Computed values

## HfN (space group Fm-3m), Hf migration by the vacancy mechanism, self-diffusion
r²SCAN results
relaxation volume (in the lowest state): -2.9 Å³
relaxation volume (at the transition state): 4.7 Å³

## RP-structured Ba₂HfO₄, monodomain epitaxial (001) film, misfit strain 0%, I4/mmm symmetry, a ≤ b in the ideal RP setting, at 0 K and constant strain
GGA-PBEsol results
remark: not checked against measurements
permittivity between fields of ±1 MV/cm (normal to the film): 19.7
polarization induced by 1 MV/cm (normal to the film): 1.66 μC/cm²
energy density stored at 1 MV/cm (normal to the film): 0.83 J/cm³

## an isolated pair of neutral Al and Si atoms, lowest electronic state found, relative to the separate atoms
scalar-relativistic LDA results
remark: not checked against measurements
interaction energy (0.125 Å apart): 9364.6 eV
interaction energy (0.15 Å apart): 6899.1 eV
interaction energy (0.2 Å apart): 4057.0 eV
interaction energy (0.25 Å apart): 2550.3 eV
interaction energy (0.3 Å apart): 1696.5 eV
interaction energy (0.35 Å apart): 1189.9 eV

## β-Si₃N₄ (0001) facet functionalized with NH₂ at 6.0/nm² and NH at 6.0/nm², Hf atom (in Cl3Hf; bonded to 3 Cl, and to 4 N of the surface) of the adsorbed product of the step N-H* + HfCl4 → N-HfCl3* + HCl, areal coverage of 0.67 per square nanometer
r²SCAN ΔSCF on r²SCAN+rVV10 geometries results
remark: not checked against measurements; the product may have lower forms; less sure, as electrons probably drifted into a level that the hole pulls down; less sure for a transition metal in a compound
core-level Hf 4f7/2 binding-energy shift (relative to Hf bonded to 4 Cl in gaseous HfCl4): -3.89 eV
final-state (screening) part of the Hf 4f7/2 shift (relative to Hf bonded to 4 Cl in gaseous HfCl4): -1.41 eV

## B/P co-doped amorphous silica (3 B and 2 P per 14 Si, Si₂₈B₆P₄O₇₅ supercell), reaction B-O + H2O → B-OH + H-O of one molecule with one B-O bond, for the bond with the lowest-energy transition state found
rev-vdW-DF2 on r²SCAN+rVV10 geometries results
remark: barely checked against measurements; the glass is a bond-switching model; probably about 0.2 eV too low, to judge by coupled cluster on molecules
activation barrier (from the molecule's lowest state beside the bond): 0.77 eV

## CC(C)NH₂(ads) on Co(0001)
rev-vdW-DF2 results
net Bader charge on the adsorbate: -0.90 e
work function change on adsorption (one adsorbate per 0.85 nm²): -0.80 eV
highest harmonic wavenumber of the adsorbate: 3556 cm-1

## underdense amorphous InGaZnO₄ of density 4.75 g/cm³, Zn atom (bonded to 3 O and 1 H; to 4 O without the defect; 1.86 Å from the defect) at an O vacancy holding two H (charge 0; as two H on metals; the missing O was bonded to 1 In and 3 Zn; nearest metals Zn at 1.9 Å, In at 2.0 Å, Zn at 2.1 Å, Zn at 2.9 Å and Zn at 3.1 Å)
HSE06 on r²SCAN geometries results
remark: such values missed their lab check; a learned potential made the glass
quadrupole coupling C_Q of ⁶⁷Zn: 28.4 MHz

## EtOH adsorbed on Si(100)-(2×1), with one H on each dimer atom, intact molecule, surface coverage 0.85 nm^-2
ωB97M-V//r²SCAN+rVV10 results
remark: not checked against measurements
adsorption energy (negative if bound): -0.39 eV

## gaseous W(CO)4(NH3), name: amminetetracarbonyltungsten
PBE0-D3(BJ)//ωB97X-D3(BJ) results
remark: not checked against measurements
vertical ionization energy: 7.55 eV
adiabatic ionization energy: 7.41 eV
vertical electron affinity: 1.05 eV
adiabatic electron affinity: 1.32 eV
anion vertical detachment energy: 1.62 eV

## elementary step CH₂CNHC* + * → CH₂CNC* + H* on Rh(111)
RPBE//rev-vdW-DF2 results
activation barrier from the adsorbed reactant: 1.34 eV

## an isolated pair of neutral F and Br atoms, lowest electronic state found, head-on collision, by centre-of-mass energy
scalar-relativistic PBE0 results
remark: not checked against measurements
distance of closest approach (at 1000 eV): 0.4296 Å
distance of closest approach (at 3000 eV): 0.2806 Å

## OH-terminated amorphous Al₂O₃ (7.2 OH nm⁻²), reaction O-[C4H12NSi]* + Ru(EtCp)2 → O-Ru(EtCp)* + [C4H12NSi]EtCp (Ru(EtCp)2 = bis(ethylcyclopentadienyl)ruthenium) at a full inhibitor layer of bis(dimethylamino)dimethylsilane (bound by SiMe2(NMe2)2 + H* → SiC4H12N* + C2H7N; 1.8 per nm²), less one molecule per cell,, surface cell area 1.11 nm²
rev-vdW-DF2//r²SCAN+rVV10 results
remark: not checked against measurements; a higher saddle may lie on the way; from a constrained structure, not a true saddle; one patch of a glass that a learned potential made; the slab has a lower form
transition-state energy (relative to the separated reactants): 3.09 eV
activation barrier (from the adsorbed state): 4.15 eV

## amorphous In-Zn-O with In:Zn = 1:5, O atom (bonded to 1 In and 3 Zn; 3.82 Å from the defect) at interstitial H (charge -1; as H on metal; nearest metals Zn at 1.7 Å, Zn at 1.9 Å, In at 2.5 Å, Zn at 2.6 Å and Zn at 2.7 Å)
HSE06 on r²SCAN geometries results
remark: such values missed their lab check; a learned potential made the glass; usually not the lowest form at this charge; the sign means little, as η is near 1
quadrupole coupling C_Q of ¹⁷O: 1.88 MHz

## the reaction SiBr2Cl* → SiBr2* + Cl* on Si-terminated C49-TiSi2(021) (axes a < c < b)
harmonic transition-state theory on RPBE//rev-vdW-DF2 results
remark: the saddle has no imaginary mode on a rigid slab; the barrier may be too low, as DFT didn't follow the whole path
log10 of the forward rate constant in s⁻¹ (200 °C): 6.1
log10 of the forward rate constant in s⁻¹ (300 °C): 7.2
log10 of the forward rate constant in s⁻¹ (400 °C): 8.0
log10 of the backward rate constant in s⁻¹ (300 °C, per site at unit coverages): 2.7

## reaction H2O* + O* → 2 OH* on Mo/Si-terminated tetragonal MoSi2(110)
harmonic transition-state theory on r²SCAN+rVV10//rev-vdW-DF2 results
remark: the same calculation in rev-vdW-DF2 missed its lab check on barriers; a lower minimum lies just before the saddle
log10 of the forward rate constant in s⁻¹ (200 °C, per site at unit coverages): 9.4
log10 of the forward rate constant in s⁻¹ (300 °C, per site at unit coverages): 9.8
log10 of the forward rate constant in s⁻¹ (400 °C, per site at unit coverages): 10.0

## surface step SiH₃SiHSiH₃(ads) → SiH₃SiH(ads) + SiH₃(ads) on CsCl-structured RuSi(110) with mixed Ru/Si termination
rev-vdW-DF2 results
remark: not checked against measurements; a bond is so stretched that an adsorbate may be little more than its pieces
reaction energy (each species adsorbed separately): -0.15 eV